slab model of the tetragonal Hf0.5Zr0.5O2 (101) surface (P42/nmc, free-standing, 5 cation layers), cations ordered in alternating Hf and Zr planes, 4 HF added to each face of the 45 Å² surface cell, Miller indices for a 3.6 × 3.6 × 5.2 Å cell / LDA on r2SCAN+rVV10 geometries (remark: not checked against measurements; the bare film is only metastable; it may have no barrier to the lower form; only metastable) / ΔE_ads per HF vs. the bare slab (exothermic if negative): -1.811 eV
a free-standing (101) film of 5 cation layers cut from tetragonal (P42/nmc) HfO2, indexed on a 3.6 × 3.6 × 5.2 Å cell, with 1 NH3 taken up on each face per 45 Å² cell / LDA on r2SCAN+rVV10 geometries (remark: not checked against measurements; the bare film is only metastable; it may have no barrier to the lower form; only metastable) / ΔE_ads per NH3 vs. the bare slab (exothermic if negative): -1.685 eV